Simulation summary

Crystal	System	Functional	Remark	q(E_F = E_VBM), a-InGaZn₄O₇ [e]	q at E_F = E_CBM of amorphous InGaZn₄O₇ [e]
substitutional Zn on an Hf site near the amorphous HfO₂/amorphous InGaZn₄O₇ interface	1.1 Å into the amorphous HfO2 from interface 2, at a site bonded to 6 O	r2SCAN meta-GGA	one site in one model; shallow levels aren't counted	0.00	-2